Computed values

Within HISS, a (100)-oriented surface of Cu2ZrS3 (copper zirconium sulfide) in C2/m (9.1 Å film) (remark: doubtful: it includes the strain energy of another functional's geometry) is found to have a surface energy of 0.27 J/m2.

Within HSE06 hybrid DFT, the (100) surface of Ca6GaAl in I4/mmm (7.9 Å film) (remark: doubtful: it includes the strain energy of another functional's geometry) is found to have a surface energy of 0.57 J/m2.